LaPtSbO6 (No. 149) / r2SCAN+D3(BJ)-ATM (remark: doubtful) / effective mass of electrons: 2.84 m₀
Na2HgSiTe4 (I-42m) / DFT-r2SCAN / effective mass of electrons: 0.16 m₀
Li4OBrI (I4mm) / DFT-PBEsol / effective mass of electrons: 0.41 m₀
MgAg2SiSe4 (I-42m) / DFT (LDA) / effective mass of electrons: 0.10 m₀